DFT results

Formula & Space group & Method & E(VB) − E(VB−1) [eV] \\
\hline
tetragonal CdTlRbF$_4$ & I4mm, #107 & DFT (r2SCAN) & 0.58 \\
trigonal Sc$_2$Cs$_2$Sb$_2$O$_7$ & P$\bar{3}$m1, #164 & DFT (r2SCAN) & 0.10 \\
K4BaGe3O9 & C2 & DFT (r2SCAN) & 0.00 \\
CsBe2(BO3)F2 & R32 & DFT (r2SCAN) & 0.00 \\
langasite-type BNGS & - & DFT (r2SCAN) & 0.03 \\
orthorhombic NH$_4$CdBr$_3$ & Pnma, #62 & r2SCAN+rVV10 & 0.00 \\
Li2CuH3 & C2/c & DFT (r2SCAN) & 0.34 \\
monoclinic PdLaF$_7$ & P2$_1$/c, #14 & DFT (r2SCAN) & 0.00 \\
trigonal Tl$_4$K$_2$O$_7$ & P$\bar{3}$1m, #162 & DFT (r2SCAN) & 0.00 \\
orthorhombic Ge$_2$ON$_2$ & Imm2, #44 & DFT (r2SCAN) & 0.70 \\
C6H7N3 & P21/c & r2SCAN+rVV10 & 0.00 \\
TlTaO4 & P2/c & DFT (r2SCAN) & 0.03 \\
tetragonal GaPt$_2$Hf$_2$Sb & I$\bar{4}$2d, #122 & DFT (r2SCAN) & 0.00 \\
monoclinic Nb$_2$Cu$_3$K$_3$S$_8$ & C2/c, #15 & r2SCAN+rVV10 & 0.00 \\
rhombohedral MoSr$_3$O$_6$ & R$\bar{3}$, #148 & DFT (r2SCAN) & 0.00 \\
monoclinic C$_{12}$H$_{16}$N$_2$O$_4$S$_2$ & P2$_1$, #4 & r2SCAN+rVV10 & 0.00 \\